Calculated properties

YLuB2 [P-1] by GGA-PBEsol -> bulk modulus 74 GPa
MoAl2Cu [Pmmm] by GGA-PBEsol -> bulk modulus 155 GPa
MgNbPt2 [P4/mmm] by HSE -> bulk modulus 176 GPa
Ba2SrPd6Sn3 [C2/m] by PET-MAD-S 1.6 (machine-learned potential) -> bulk modulus 55 GPa
PdSiS4 [C2/m] by rVV10 -> bulk modulus 48 GPa
Sr2IrZn [Amm2] by PET-MAD-S 1.6 (machine-learned potential) -> bulk modulus 33 GPa
GeZrSnO6 [Cm] by SevenNet-0+D3(BJ) (machine-learned potential) -> bulk modulus 141 GPa
Lu3InS6 [R3] by SevenNet-0 (machine-learned potential) -> bulk modulus 75 GPa
V3Mo5 [P4/mmm] by GGA-PBEsol -> bulk modulus 252 GPa
AcLuSe3 [Cmcm] by GGA-PBEsol -> bulk modulus 66 GPa
Ge2AlTaO6 [R-3m] by MACE-MPA-0 (machine-learned potential) -> bulk modulus 138 GPa
CsIrS2 [P-3m1] by GGA-PBEsol -> bulk modulus 78 GPa
TaV5 [Cmmm] by MACE-MPA-0 (machine-learned potential) -> bulk modulus 175 GPa
CsNa2ScCl6 [R3] by PET-OMAD-S (machine-learned potential) -> bulk modulus 16 GPa
Li2GaBSe4 [I-4] by MACE-MPA-0 (machine-learned potential) -> bulk modulus 40 GPa
AlInO2Cl2 [Pmm2] by SevenNet-l3i5+D3(BJ) (machine-learned potential) -> bulk modulus 34 GPa